DFT results

TiSi2 (Fddd), (111) surface, outer planes as cut: Si/Ti/Ti/Si at depths of 0.0/0.3/1.3/1.6 Å, axes: 4.8 × 8.3 × 8.5 Å; RPBE//rev-vdW-DF2 (remark: not checked against measurements); surface energy σ (at mid-range chemical potentials): 1.87 J/m2
vacuum-separated Hf0.5Zr0.5O2 (101) slab containing 8 cation planes and constructed from the non-centrosymmetric orthorhombic structure (space group Pca2_1), polar axis c, Hf and Zr in alternate planes, in-plane lattice relaxed, with areas as cut, with 1 × (OH⁻ added on the positive face and H⁺ added on the negative face) per 37 Å² cell; one-shot HSE06 on r2SCAN+rVV10 orbitals and geometries (remark: not checked against measurements); surface energy σ (mean of both faces, relative to the crystal and free H2O at 0 K): 1.11 J/m2; E − E_ref (ref.: bulk monoclinic P21/c with isolated H2O at 0 K): 385.2 meV per cation; bulk energy difference ΔE, parent phase minus monoclinic (P21/c) phase: 66.1 meV per cation
M-phase (P21/c) ZrO2 (001) film with 6 layers of metal ions and vacuum on both sides, 1×2 cell, bare; r2SCAN+rVV10 (remark: not checked against measurements); surface energy σ (mean of both faces): 1.76 J/m2; energy with respect to the bulk monoclinic (P21/c) phase: 490.4 meV per cation; vacuum-level difference ΔE_vac between the two sides (absolute value): 0.00 eV
vacuum-separated HfO2 (100) slab containing 6 cation planes and constructed from the antipolar orthorhombic structure (space group Pbca), indexed on a 10.0 × 5.2 × 5.0 Å cell, at -3% biaxial strain, bare; LDA on r2SCAN+rVV10 geometries (remark: not checked against measurements; it may have no barrier to the lower form; only metastable); surface energy σ (mean of both faces, relative to the equally strained crystal): 2.39 J/m2; total energy minus that of the strain-free bulk P21/c structure: 687.4 meV per cation; vacuum-level difference ΔE_vac between the two sides (absolute value): 0.00 eV